Computed values

| Formula | Case | Method | Remark | Distance from the Cl atom to its nearest neighbour, Se (charge +1) [Å] |
|---|---|---|---|---|
| rocksalt lead monoselenide | Clᵢ center | DFT-HSE06 | the guest may have taken a host atom's site | 2.83 |